First-principles data

According to r²SCAN, PdNi₂InSb(11-20) (space group P3m1, trigonal) (4.2 Å thin film) (remark: doubtful) has a mean density of states in a window of roughly ±0.2 eV centred on E_F of 0.780 states/eV per atom.
At the PET-OMAD-S (machine-learned potential) level, Pt₅AgZn₆(0 1 0) (space group Cmmm, orthorhombic) (6.0 Å thin film) shows a surface formation energy of 1.59 J/m².
At the PBEsol level, the neutral Va_{C} defect (site 1 of 2) in Ti₅Ru₂C₃ (space group R-3m, rhombohedral) (simulation box of 40 atoms) shows a mean density of states in a window of roughly ±0.4 eV centred on E_F of 0.582 states/eV per atom.
According to PET-MAD-S 1.6 (machine-learned potential), Cu₄Zn₂Sn₂SeS₃Te₄ (space group Cm, monoclinic) has a ΔH_f of -0.39 eV atom⁻¹.
At the HSE12s level, the (100) surface of Ni4Cu3 (space group I4/mmm) (4.9 Å film) (remark: doubtful) shows a work function of 4.14 eV.
At the r²SCAN+D3(BJ)-ATM level, the neutral Va_{W} defect (site 1 of 2) in W₂Ru₃Ir₃ (space group Pm, monoclinic) (pure-element reservoirs, 32-atom supercell) (remark: doubtful: it includes the strain energy of another functional's geometry) shows an E_f of 4.60 eV.
According to r²SCAN, Ta9ReSi17 (space group C2) has a mean density of states in a window of roughly ±0.4 eV centred on E_F of 0.339 states/eV per atom.
According to PET-OMAD-S (machine-learned potential), the Cd_{Zn} defect in ScHf₂Rh₄Zn (space group R-3m, rhombohedral) (1 out of 4) has a substitutional energy of 0.46 eV.
According to HSE06, a (0001) film of InSn3 (about 11 Å thick, with Pb for the outermost In) (remark: doubtful: this k-mesh is coarse for a metal) has a work function of 4.01 eV.
At the r²SCAN level, a (0001) surface slab of MgFe₆Ge₄ (~13 Å thick, indexed on the ordered crystal's axes, outermost Ge replaced by Sn) (remark: doubtful) shows a work function of 4.43 eV.
At the HSE06 level, CaIrSn₃(1 0 0) (space group I4mm, tetragonal) (4.7 Å thin film) shows a mean density of states in a window of roughly ±0.2 eV centred on E_F of 0.370 states/eV per atom.
According to HSE06, Ti15Te11Br (space group Cm) has a mean density of states in a window of roughly ±0.4 eV centred on E_F of 0.574 states/eV per atom.
According to PBEsol, Ta₅Pd(1 0 0) (space group Cmmm, orthorhombic) (9.2 Å thin film) has a work function of 4.63 eV.
At the r²SCAN+D3(BJ) level, the neutral Auᵢ defect in RbK₃Au₂P₂ (space group Pm, monoclinic) (pure-element reservoirs, 32-atom supercell) (remark: doubtful) shows an E_f of 1.68 eV.
At the r²SCAN level, the Sc_{Ca} defect (next to 4 As and 6 Pt) in CaPtAs (space group Pmc2₁, orthorhombic) (1 out of 8) shows a substitutional energy of 0.19 eV.
At the HSE06 level, the (110) surface of InTeS (space group Cmcm) (11.3 Å film) (remark: doubtful: it includes the strain energy of another functional's geometry) shows a surface formation energy of 0.47 J/m².